First-principles data

1. AgAlSe₂ (P4₂/m, No. 84): BLYP calculated widest gap near the Fermi level 2.478 eV, calculated gap between filled and empty levels 2.478 eV; vs measured: AgAlSe2 (chalcopyrite, I-42d): band gap = 2.55 eV
2. RbScTe₂ (R3m, No. 160), selenium dopant on a tellurium site (SeTe) (site 2 of 2), on 1 of 14 sublattice sites: r²SCAN+rVV10 calculated widest gap near the Fermi level 1.268 eV, calculated gap between filled and empty levels 1.268 eV
3. perovskite KNiF₃ (Pm3̄m, No. 221), thallium dopant on a potassium site (TlK), on 1 of 6 sublattice sites: DFT-LDA calculated widest gap near the Fermi level 0.843 eV, calculated gap between filled and empty levels 0.843 eV; vs measured: undoped KNiF3 (cubic perovskite, Pm-3m): band gap = 6.2 eV (approximate value)
4. ZnMoO4 (P2/c), Mn substituting for Zn, 1 in 4: r²SCAN+rVV10 (remark: doubtful) calculated widest gap near the Fermi level 0.799 eV; vs measured: undoped ZnMoO4 (wolframite, P2/c): band gap = 3.22 eV
5. Al₅As₄Sb (Cm, No. 8), silicon dopant on an arsenic site (SiAs) (site 2 of 4), on 1 of 20 sublattice sites: HSE06 hybrid DFT calculated widest gap near the Fermi level 1.518 eV, calculated gap between filled and empty levels 0.000 eV
6. HfZr₃O₈ (I4̄2m, No. 121): DD-r²SCANH calculated widest gap near the Fermi level 6.348 eV, calculated gap between filled and empty levels 6.348 eV
7. MgHgZn₄Te₆ (P3m1, No. 156): HSE06 hybrid DFT calculated widest gap near the Fermi level 1.417 eV, calculated gap between filled and empty levels 1.417 eV
8. Mg₃Cd₂Zn₂O₇ (Cm, No. 8): r²SCAN+D3(BJ) calculated widest gap near the Fermi level 1.271 eV, calculated gap between filled and empty levels 1.271 eV
9. TiSi3O8 (P3), B substituting for Si (site 2 of 3), 1 in 9: HSE06 hybrid DFT calculated widest gap near the Fermi level 4.809 eV, calculated gap between filled and empty levels 0.788 eV, net spin moment of the cell 1 μB, largest spin moment on one atom 0.272 μB
10. KMg4Sb3 (P4/mmm), Ag substituting for Mg, 1 in 16: r²SCAN+D4 calculated widest gap near the Fermi level 0.959 eV, calculated gap between filled and empty levels 0.000 eV
11. Sc₂VO₅ (I4̄, No. 82), indium dopant on a vanadium site (In_V) (4-fold site), on 1 of 5 sublattice sites: r2SCAN meta-GGA calculated widest gap near the Fermi level 1.589 eV, calculated gap between filled and empty levels 0.000 eV
12. SrTa2O6 (Pnma), K substituting for Sr, 1 in 4: GW (G₀W₀@r²SCAN) calculated widest gap near the Fermi level 3.350 eV, calculated gap between filled and empty levels 1.178 eV; vs measured: undoped SrTa2O6 (orthorhombic, Pnma): band gap = 4.4 eV
13. double perovskite Ca₂FeSbO₆: DD-RSH-CAM (remark: not the ground state) calculated widest gap near the Fermi level 5.545 eV, calculated gap between filled and empty levels 5.545 eV, largest spin moment on one atom 4.406 μB
14. Ba3SrNb2O9 (P-3m1), Lu substituting for Nb, 1 in 4: DFT (PBEsol) calculated widest gap near the Fermi level 2.643 eV, calculated gap between filled and empty levels 0.000 eV
15. Ti₂Pt₂InBi (Fdd2, No. 43), silver dopant on a platinum site (AgPt), on 1 of 8 sublattice sites: r²SCAN0 (remark: doubtful) calculated widest gap near the Fermi level 1.398 eV, calculated gap between filled and empty levels 1.398 eV, net spin moment of the cell 1 μB, largest spin moment on one atom 0.997 μB
16. InB₅N₄As₂ (Cm, No. 8): HSE06 hybrid DFT calculated widest gap near the Fermi level 0.744 eV, calculated gap between filled and empty levels 0.744 eV